Computed values

Compound; Symmetry; Theory; Result
Ba3In9Sn2; Immm; r²SCAN; "average Ba Bader charge 1.21 e; average In Bader charge -0.30 e; average Sn Bader charge -0.46 e"
CsThSe2Cl; P21/m; r2SCAN+rVV10; "magnitude of CQ(Th) 929 MHz; max. NQR freq. (Th) 261 MHz; electric field gradient Vzz at Cl 2.99 ×10²¹ V/m²; (Vxx − Vyy)/Vzz at the Cl site 0.52; magnitude of CQ(Cl) 5.90 MHz; max. NQR freq. (Cl) 3.08 MHz"
Cr2HfS4; C2/m; r²SCAN; "magnitude of the Cr spin magnetic moment with spin-orbit coupling 3.13 μ_B; magnitude of the Hf spin magnetic moment with spin-orbit coupling 0.16 μ_B; spin contribution to the total magnetic moment with SOC 7.25 μB per formula unit"
TaWMoCr; F-43m; r²SCAN; "Im ε_inter at ħω = 0.5 eV 53; Im ε_inter at ħω = 0.75 eV 38; Im ε_inter at ħω = 1 eV 37; Im ε_inter at ħω = 1.25 eV 40; Im ε_inter at ħω = 1.5 eV 27; Im ε_inter at ħω = 2 eV 24"